First-principles data

Task: estimate the r2SCAN+U result for Sm2CoPdO6 (P21/c).
Answer: principal EFG component Vzz at the Co site 8.96 ×10²¹ V/m², asymmetry parameter of the electric field gradient at Co 0.66, unsigned quadrupole coupling constant (QCC) of Co 91.0 MHz and highest zero-field quadrupole resonance frequency of the Co nuclei 18.6 MHz

Q: What does r²SCAN give for CaSc2 (P4/nmm)?
A: The C_abs/V of a small sphere in water (400–700 nm) is 35 μm²/μm³ and the C_abs/V of a small sphere in water (700–1350 nm) is 6.3 μm²/μm³.

Task: estimate the r2SCAN+U result for LiV6O13 (C2/m).
Answer: logarithmic derivative of the magnetic moment with respect to volume 0.15 and bulk modulus −V(∂P/∂V) 132 GPa

Q: What does r²SCAN give for Ba2Au5Ga (I4mm)?
A: The C_abs/V of a small sphere in water (400–700 nm) is 25 μm²/μm³ and the C_abs/V of a small sphere in water (700–1350 nm) is 6.5 μm²/μm³.

Task: estimate the r²SCAN result for YSc4Mg (P4/mmm).
Answer: Y 4d projected DOS at the Fermi level (states/eV per Y atom) 0.63 and Sc 3d projected DOS at the Fermi level (states/eV per Sc atom) 0.95

Q: What does r²SCAN give for Sr2ZrIr4Ge3 (P-4m2)?
A: The C_abs/V of a small sphere in water (400–700 nm) is 13 μm²/μm³ and the C_abs/V of a small sphere in water (700–1350 nm) is 5.6 μm²/μm³.

Q: What does r²SCAN give for RbLi4Ag3F12 (Im-3)?
A: The magnetization M is 0.10 μ_B/atom.

Task: estimate the r2SCAN+rVV10 shifted to the HSE06 gap result for Cs2CuPS4 (Fddd).
Answer: direct absorption onset at α = 1 μm⁻¹ 3.25 eV, calculated absorption onset relative to the band gap 0.49 eV, direct absorption onset at α = 10 μm⁻¹ 4.28 eV, direct-transition absorption coefficient α(589 nm) 0.00 per μm and ideal solar cell efficiency for a 0.5 μm thick absorber with direct absorption only 2.1 %

Q: What does r²SCAN give for Sc2PdZn5 (Cmcm)?
A: The real part of the relative permittivity at 633 nm is -8.5 and the imaginary part of the relative permittivity at 633 nm is 15.

Q: What does r2SCAN+rVV10 give for NaCrGeSe3 (P21/m)?
A: The electron effective mass me* along the b direction is 0.60 m₀, the electron effective mass me* at 4° from c is 0.83 m₀ and the effective mass of conduction electrons along a direction inclined 4° to the reciprocal lattice vector a* is 3.8 m₀.

Q: What does r2SCAN+rVV10 give for Ca2GaBiSb (Pmmn)?
A: The volume is 28.5 Å³/atom.

Q: What does r²SCAN give for MoNi12Ge3 (P4/mmm)?
A: The principal EFG component Vzz at the Mo site is 5.80 ×10²¹ V/m², the asymmetry parameter of the electric field gradient at Mo is 0.00, the unsigned quadrupole coupling constant (QCC) of Mo is 3.08 MHz and the highest zero-field quadrupole resonance frequency of the Mo nuclei is 0.925 MHz.

Q: What does r2SCAN+rVV10 give for Rb3CaHg2Cl9 (P-3m1)?
A: The Rb 4p PDOS per atom integrated over occupied states is 6.0, the barycentre of the filled part of the Rb 4p band referenced to the valence band edge Ev is -9.30 eV, the Hg 5d PDOS per atom integrated over occupied states is 10, the barycentre of the filled part of the Hg 5d band referenced to the valence band edge Ev is -5.38 eV, the Cl 3p PDOS per atom integrated over occupied states is 5.7 and the barycentre of the filled part of the Cl 3p band referenced to the valence band edge Ev is -1.59 eV.

Q: What does r2SCAN+rVV10 give for C14H16O4S (P-1)?
A: The mean C Bader volume is 8.6 Å³, the mean H Bader volume is 6.4 Å³, the mean O Bader volume is 14.8 Å³ and the mean S Bader volume is 25.4 Å³.

Task: estimate the r2SCAN+U result for SnW3(PO4)6 (P1).
Answer: minimum P–O interatomic distance 1.50 Å, minimum W–O interatomic distance 1.89 Å and minimum Sn–O interatomic distance 2.02 Å

Q: What does r²SCAN give for Na3RuO4 (C2/m)?
A: The ΔHf is -1.60 eV/atom.